{"formula": "ordered Hf₀.₅Zr₀.₅O₂", "sg": "No. 7", "case": "Al_Zr–Mg_Hf, long-range-ordered alloy", "xc": "HSE06", "remark": "the host may rearrange around Al_Zr–Mg_Hf(0); Al_Zr–Mg_Hf can rearrange into a lower defect; the host may rearrange around Mg_Hf(0)", "Eb for Al_Zr⁰ + Mg_Hf⁰ -> (Al_Zr–Mg_Hf)⁰ (> 0 is attractive) [eV]": 1.34}
{"formula": "Mg₅Pd₁₀Si₁₆ (110) surface", "sg": "No. 216", "case": "terminated by 4 Si over Mg", "xc": "r2SCAN", "work function Φ [eV]": 4.44}